First-principles data

At the optB86b-vdW level, a bilayer of α-In2Se3-type Ga2Te3 (fourfold side down) sliding from AbBcA BcCaB to AbBcA CaAbC stacking (sites lettered from the bottom, anions in capitals) (remark: not checked against measurements; a layer's own planes slip at some shifts, so it may keep its form only by symmetry) shows a lattice constant (fixed at the monolayer value) of 4.109 Å.
At the PBEsol level, In migration by the interstitial mechanism in BN in F-43m (path: the lowest for long-range travel, charge +1) (remark: not checked against measurements) shows a ΔP<sub>min</sub>, lowest principal value of the transition-state elastic dipole tensor less the orientational average of the ground-state one (P > 0 for expansion) of -21.5 eV, a second-largest eigenvalue of the migration dipole tensor P<sub>sad</sub> − ⟨P<sub>gs</sub>⟩, ground state averaged over its orientations, positive sign for dilation of 5.8 eV and a largest eigenvalue of ΔP<sub>ij</sub> = P<sub>ij</sub>(saddle) − ⟨P<sub>ij</sub>(ground state)⟩ averaged over orientations (positive for lattice expansion) of 19.8 eV.
At the r2SCAN level, Pt<sub>2</sub>Si in I4/mmm (in tension along [100], other stresses relaxed) shows a lateral strain ε<sub>lat</sub> normal to the plane containing the load axis and [010] at 1% longitudinal tensile strain of -0.3 %, a lateral strain ε<sub>lat</sub> normal to the plane containing the load axis and [010] at 2.5% longitudinal tensile strain of -0.5 %, a lateral strain ε<sub>lat</sub> normal to the plane containing the load axis and [010] at 5% longitudinal tensile strain of -0.8 %, a lateral strain ε<sub>lat</sub> normal to the plane containing the load axis and [010] at 7.5% longitudinal tensile strain of -1.1 %, a lateral strain ε<sub>lat</sub> normal to the plane containing the load axis and [010] at 8.8% longitudinal tensile strain of -1.2 % and a lateral strain ε<sub>lat</sub> normal to the plane containing the load axis and [010] at 9.4% longitudinal tensile strain of -1.2 %.
At the RPBE level, Mn diffusion along the Σ19 (331)[1-10] symmetric tilt grain boundary in fcc Cu (remark: the same calculation in r2SCAN missed its lab check) shows a ΔE<sub>sub</sub> of Mn relative to the most stable Mn state there of 0.00 eV, an energy of substitutional Mn paired with an Cu-site vacancy, relative to the lowest-energy Mn state there of 0.43 eV and an energy penalty for Mn as an interstitial or interstitialcy relative to its most stable state there of 0.65 eV.
According to r2SCAN, a Zn atom (bonded to 5 O; to 4 O without the defect; 3.92 Å from the defect) at an O vacancy (charge 0; the missing O was bonded to 4 Zn; nearest metals Zn at 1.6 Å, Zn at 1.8 Å, Zn at 1.8 Å, Zn at 2.2 Å and Zn at 2.7 Å) in amorphous InZnO_x (In/Zn = 1/5) (remark: such values missed their lab check; a learned potential made the glass; it may ionize in a larger cell) has a C_Q(⁶⁷Zn) of 26.5 MHz and a quadrupolar asymmetry parameter η<sub>Q</sub> of 0.53.
At the TASK on r²SCAN+rVV10 geometries level, a shorted capacitor of polar (Pca21) Hf0.5Zr0.5O2 (111) between Ir(111) electrodes (6 cation planes thick, ordered alloy, fcc Ir strained to fit the film, abrupt single-domain model, polarization counted from cubic fluorite, with 1 O removed for each outermost cation at its top interface, polarized away from the top interface) (remark: the same calculation in HSE06 missed its lab check) shows an electron Schottky barrier height with polarization pointing away from the interface of 1.93 eV, an electron Schottky barrier height with polarization pointing toward the interface of 2.61 eV, a hole injection barrier at the electrode from which the polarization points away of 3.38 eV and a hole Schottky barrier height with polarization pointing toward the interface of 2.70 eV.
According to PBE0-D3(BJ)//ωB97X-D3(BJ), an intermediate of the gas-phase ligand exchange Cu(P(CH3)3)Cp + Al(CH3)3 → Cu(P(CH3)3)(CH3) + Al(CH3)2Cp (singlet, with both the old and the new bonds) (remark: not checked against measurements) has a relative enthalpy at 298 K (vs. separated reactants) of -62.2 kJ mol⁻¹.
According to LAK on r²SCAN geometries, an O atom (bonded to 1 In, 1 Ga and 1 Zn; 3.20 Å from the defect) at an O vacancy (charge +2; the missing O was bonded to 2 Ga and 1 Zn; nearest metals Zn at 2.2 Å, In at 2.5 Å, Ga at 2.7 Å, Ga at 3.0 Å and Zn at 3.2 Å) in a-InGaZnO (In:Ga:Zn = 2:3:1) (remark: such values missed their lab check; a learned potential made the glass) has a nuclear quadrupole coupling constant C_Q of ¹⁷O of 5.64 MHz.
At the PBEsol + non-self-consistent spin-orbit coupling on rescaled r²SCAN geometries level, a free-standing 1.13 nm thick (11-20) film of MoP in P-6m2 (7 atomic layers, with 5.6 F atoms/nm² adsorbed in an ordered layer on the top face) (remark: functionals differ widely on its moments) shows a Fermi-level DOS normalized per conductor atom of 0.676 states/(eV atom).
At the r2SCAN level, chromium at the lanthanum position (Cr<sub>La</sub>) in hexagonal La<sub>2</sub>O<sub>3</sub> (net spin 2 μB at charge +1 and 3 μB at charge 0) (remark: the host also self-traps holes; from an extrapolated curve; such barriers missed their lab check, and real ones can be far lower) shows a hole capture barrier E<sub>b</sub> (classical, CCD, initial charge state q = 0) of 0.23 eV.
According to r²SCAN+rVV10, the band of the bend of OH bonded to Si (the highest in wavenumber of 3 such; one mode per cell) at the reacting site before the step O-H* + SiMe3(NEt2) → O-SiMe2(NEt2)* + CH4 on amorphous SiO2 with 4.1 OH per nm² (1.5 nm² cell) (remark: not checked against measurements; one small patch, and a learned potential made the glass) has an IR intensity per cell with the field normal to the surface of 29 km/mol.
According to r²SCAN + T-matrix and Boltzmann transport, sodium at the indium position (Na<sub>In</sub>) in bixbyite In<sub>2</sub>O<sub>3</sub> (C2-symmetric In site, charge -2, no free-carrier scattering, 1e20 defects/cm³) (remark: this method missed its lab check on dopants that give free carriers; the change in the bonds probably reaches beyond the atoms calculated) has a κ<sub>lat</sub> at room temperature with the defects modeled as pure mass disorder of 12.9 W/mK.